Computed values

ionizing collision of an electron with a free GeF(OH) molecule producing Ge(OH) + F⁺ + 2e; PBE0-D3(BJ)//ωB97X-D3(BJ) (remark: not checked against measurements); thermochemical threshold energy at 0 K: 22.96 eV
gas-phase DI channel e⁻ + RuH2(CO)3 → 2e⁻ + RuH(CO)3⁺ + H; B2GP-PLYP-D3(BJ)//ωB97X-D3(BJ) (remark: not checked against measurements); thermochemical threshold energy at 0 K: 10.23 eV
gas-phase dissociative electron attachment e⁻ + GeH2(OMe)2 → GeH2(OMe)⁻ + OCH3; CCSD(T)//ωB97X-D3(BJ) (remark: not checked against measurements); thermochemical threshold energy at 0 K: 2.18 eV
gas-phase dissociative ionization e⁻ + SnMeCl2 → SnCl2⁺ + CH3 + 2 e⁻; CCSD(T)//ωB97X-D3(BJ) (remark: not checked against measurements); thermochemical threshold energy at 0 K: 10.92 eV